Simulation summary

With rev-vdW-DF2, we obtain for CH3O* → HCHO* + H* on the Si-terminated CoSi2(111) surface (remark: not checked against measurements) a ΔE of reaction with adsorbates at infinite separation of 0.45 eV.
With rev-vdW-DF2, we obtain for CH2CN* + O* -> CHCN* + OH* on Mo (110) (remark: not checked against measurements) a ΔE of reaction with adsorbates at infinite separation of 0.84 eV.
With RPBE//rev-vdW-DF2, we obtain for the reaction Ti(CH3NCH2)(N(CH3)2)* → Ti(N(CH3)2)* + CH3NCH2* on Si-terminated TiSi(210) (axes b < c < a) (remark: this method puts whole depositions too far uphill) a ΔE of reaction with adsorbates at infinite separation of 1.13 eV.
Calculations on the reaction Ta(NMe2)5 → Ta(NMe2)4* + NMe2* (Ta(NMe2)5 = pentakis(dimethylamido)tantalum) at a full inhibitor layer of bis(dimethylamino)dimethylsilane (bound by SiMe2(NMe2)2 → SiC6H17N2* + ½ H2; 1.9 per nm²), less one molecule per cell, on bare Ru(0001) (1.57 nm² cell) with optB88-vdW//r2SCAN+rVV10 (remark: not checked against measurements; the inhibitors move aside, over an unknown barrier) yield an adsorbed-product state energy with respect to the isolated reactants of -1.00 eV.